Computed values

formula	case	method	remark	core-level O 1s binding energy (from the vacuum level of the adsorbate-free surface, calibrated to one measured line) [eV]	core-level O 1s binding-energy shift (relative to the substrate's own line) [eV]	initial-state part of the O 1s shift (relative to the substrate's own line) [eV]	final-state (screening) part of the O 1s shift (relative to the substrate's own line) [eV]
α-cristobalite SiO2(101) with 4.9 single silanols per nm²	surface O atom (bonded to H and Si, and to Hf of the adsorbate; donating an H bond to Cl; 0.2 Å above the adsorbate-free surface's top heavy atom) beside the adsorbed product of the step Ta-O-H* + HfCl4 → Ta-O-HfCl3* + HCl (earlier: TaCl5 binds at O-H and loses Cl as HCl, then H2O replaces the grafted group's Cl with OH, releasing HCl (four times)), coverage 0.61 per nm²	r2SCAN ΔSCF on r2SCAN+rVV10 geometries	its lab check passed, but had no case like this; the product may have lower forms	539.11	1.14	1.17	-0.03